Computed values

formula, symmetry, theory, remark, net moment [μB per atom]
NaBiHg4Se3, "P-43m, cubic", r2SCAN+rVV10, -, 0.0
CaLa2ZrSe6, "C2/m, monoclinic", r2SCAN, -, 0.0
Sr3Ta3Ni4, "Cmcm, orthorhombic", r2SCAN, the magnetic order is undecided, 0.0
MgNb2Si, "P4_2/mmc, tetragonal", r2SCAN, -, 0.0
AlMo3N5, "P-1, triclinic", r2SCAN, -, 0.0
Ti4Cr2AlSn, "P-4m2, tetragonal", PBEsol, -, 0.1
Ca9La3Ni3Ti5TaN18, "Fmm2, orthorhombic", r2SCAN, the magnetic order is undecided, 0.0
HfRu5Cu2, "Pbcm, orthorhombic", r2SCAN, -, 0.0
BiPd2ZrS6, "Pm, monoclinic", r2SCAN+rVV10, -, 0.0
Hf2NbFe, "R-3m, rhombohedral", r2SCAN, -, 0.0
ZrNiCu2, Pm, r2SCAN, -, 0.0
Sc2V3Sb4, P63/mmc, r2SCAN+rVV10, the magnetic order is undecided, 0.1
ThTe2, "Pnma, orthorhombic", r2SCAN+rVV10, -, 0.0
Ca2Mg4NiS7, "R-3m, rhombohedral", r2SCAN, -, 0.0
Mg2CoO4, Fd-3m, r2SCAN+U, -, 0.0
Y2MoO5, "P-1, triclinic", r2SCAN, -, 0.0